Q: What does LDA on r2SCAN+rVV10 geometries give for a free-standing (001) slab of polar orthorhombic (Pca21) HfO2 with 6 cation layers (polar axis c, 1×2 cell, with 2 × (OH⁻ added on the positive face and H⁺ added on the negative face), doped with 1 Mg for Hf and 1 O vacancy per 52 Å² cell, dopants in the outermost cation layer at the polarization's negative face) (remark: not checked against measurements)?
A: The solution energy (taking up rock-salt MgO and giving off monoclinic HfO2) is -0.262 eV per Mg.